Simulation summary

RPBE run on CdIn4Sb4S in R3m, (11-20) surface (remark: on (11−20), C next to In, O to In and Sb) finished: dissociative adsorption barrier of gas-phase CO2 (RPBE) = 2.076 eV
RPBE run on Zn5CuZr in P4/mmm, No. 123, (001) slab (remark: on (001), C next to Cu, O to Zn) finished: dissociative adsorption barrier of gas-phase CO2 (RPBE) = 1.24 eV, RPBE transition-state energy for CO2 dissociation = 1.24 eV
RPBE run on Ga2Th in I41/amd, No. 141, (112) slab (remark: on (112), with the saddle 0.32 eV below the gas) finished: dissociative adsorption barrier of gas-phase CO2 (RPBE) = 0.00 eV
RPBE run on ordered PtSe0.25S0.75 in P-4m2, No. 115, (114) slab (remark: on (114), C next to Pt, O to Se) finished: dissociative adsorption barrier of gas-phase CO2 (RPBE) = 2.038 eV, RPBE dissociative adsorption energy of CO2 (adjacent fragments) = 1.68 eV, RPBE transition-state energy for CO2 dissociation = 2.04 eV